Computed values

At the derived from perturbation theory for the dielectric response (r²SCAN) level, PdP4S5 (Pbca) shows a ⟨Z*⟩(Pd) of -2.75 e and a largest principal refractive index of 2.62.